1. amorphous In-Ga-O with In:Ga = 3:1, O atom (neighbours Ga at 1.86 Å (which has 4 O), In at 2.09 Å (5 O), In at 2.22 Å (5 O); 2.57 Å from the defect) at an O vacancy (charge 0; the missing O was bonded to 3 In and 1 Ga; nearest metals Ga at 1.6 Å, In at 2.0 Å, In at 2.3 Å, In at 2.7 Å and Ga at 3.4 Å): r2SCAN (remark: such values missed their lab check; a learned potential made the glass; it may ionize in a larger cell) C_Q (e²qQ/h) of ¹⁷O 5.13 MHz, asymmetry parameter η of the electric field gradient tensor 0.48
2. a-CaMgSi2O6, reaction Ca-O + NH3 → Ca-NH2 + H-O of one molecule with one Ca-O bond, at a single 2.31 Å bond chosen to give a low transition state and a low product, with the attacked Ca bonded to 6 O and the departing O bonded to 1 Si and 2 Ca at 108° and 132° to the bond: PBE0-D3(BJ) on r2SCAN+rVV10 geometries (remark: the same calculation in r2SCAN+rVV10 missed its lab check on reaction energies; a learned potential made the glass; other bonds change too; the search is unsure in glasses with a metal; the attacked bond doesn't fully break) overall reaction energy from the free gas molecule and guest-free glass to the product (negative if downhill) 0.37 eV
3. CCHCHC(O)CCHCHC adsorbate on Pt(111): RPBE//rev-vdW-DF2 (remark: the same calculation in rev-vdW-DF2 missed its lab check) ΔEf (vs. CH4(g), H2O(g), H2(g)) 12.71 eV
4. fluorinated wurtzite ZnO(10-10), with 11.9 F per nm², O atom (bonded to C, and to Zn of the surface; accepting an H bond from O) of intact adsorbed acetylacetone (enol), coverage 0.75 per nm²: HSE06 ΔSCF on r2SCAN+rVV10 geometries (remark: not checked against measurements; the surface is metastable, as it has a lower form; at best metastable, as a reacted form is lower; a bond of the surface opens) O 1s XPS chemical shift from O bound to C in gas-phase acetylacetone (Hacac) 1.73 eV
5. amorphous Ga-Zn oxide (Ga:Zn = 5:1), O atom (neighbours Ga at 1.93 Å (which has 4 O), Ga at 1.95 Å (5 O), Ga at 1.95 Å (3 O), Zn at 2.37 Å (6 O); 2.67 Å from the defect) at an O vacancy (charge 0; the missing O was bonded to 3 Ga; nearest metals Ga at 1.5 Å, Ga at 1.6 Å, Ga at 2.8 Å, Ga at 3.1 Å and Ga at 3.7 Å): r2SCAN (remark: such values missed their lab check; a learned potential made the glass) C_Q (e²qQ/h) of ¹⁷O 2.44 MHz, asymmetry parameter η of the electric field gradient tensor 0.48
6. elementary step OH* + * → H* + O* on Ru(10-15) with 8.9 O/nm² pre-adsorbed, 1.35 nm² surface supercell: rev-vdW-DF2 (remark: not checked against measurements; the layer rearranges into a higher form than its reference, and a lower one may exist; the search may have missed a lower arrangement of the layer) reaction energy for separately adsorbed reactants and products 0.63 eV
7. cubic barium fluoride (BaF2) (#225), fluorite, sheared on the (111) plane in the [11-2] direction, all other stresses relaxed to zero: r2SCAN lowest vibrational frequency of a small supercell strained 21% in shear (rigid translations removed, imaginary shown as negative) 1.72 THz, lowest vibrational frequency of a small supercell strained 24.5% in shear (rigid translations removed, imaginary shown as negative) 1.63 THz
8. amorphous In-Zn-O with In:Zn = 1:5, O atom (bonded to 4 Zn; 2.89 Å from the defect) at an O vacancy (charge 0; the missing O was bonded to 4 Zn; nearest metals Zn at 1.6 Å, Zn at 1.7 Å, Zn at 1.8 Å, Zn at 2.0 Å and Zn at 3.4 Å): r2SCAN (remark: such values missed their lab check; a learned potential made the glass) C_Q (e²qQ/h) of ¹⁷O 2.04 MHz, asymmetry parameter η of the electric field gradient tensor 0.46
9. gas-phase ligand exchange between Ga(CH3)2F and Al(CH3)3 to form Ga(CH3)3 and Al(CH3)2F: collision theory for hard spheres 5 Å across (remark: not checked against measurements; no saddle was found, and the real rate may be far lower) upper bound on log10(k∞/cm³ molecule⁻¹ s⁻¹) at 100 °C -9.5, upper bound on log10(k∞/cm³ molecule⁻¹ s⁻¹) at 200 °C -9.4, upper bound on log10(k∞/cm³ molecule⁻¹ s⁻¹) at 300 °C -9.4, upper bound on log10(k∞/cm³ molecule⁻¹ s⁻¹) at 400 °C -9.4
10. bixbyite In2O3 (Ia-3), Hf on In's site next to interstitial O, charge 0, spin 1/2, on the In site with 6 O at a mean 2.19 Å, about C1 symmetry, nucleus: In with 6 O at 2.09 to 2.22 Å, 3.8 Å from the atom with the most spin: PBEsol on HSE06 geometries (remark: this charge is never the stable one) e²Qq/h of ¹¹⁵In 139 MHz, local spin population from Voronoi analysis 0.002 electrons
11. alpha-aluminium oxide, Zr-for-Al substitution paired with a Zr-for-Al substitution (ZrAl–ZrAl), charge -2, atom: Zr with 6 O at 2.11 to 2.27 Å and 1 Zr at 2.49 Å, part of the defect: PBEsol ΔSCF on r2SCAN geometries (remark: such values missed their lab check, which had only other elements) Zr 3d XPS chemical shift vs. Zr on the Al site (q = +1) -6.36 eV
12. Mo solute at the Σ5(310)[001] STGB in bcc W, 1 solute atom per 0.79 nm²: r2SCAN (remark: this method missed its lab check) min E_seg vs. substitutional solute in bulk W (E_seg < 0: segregation favored) -0.11 eV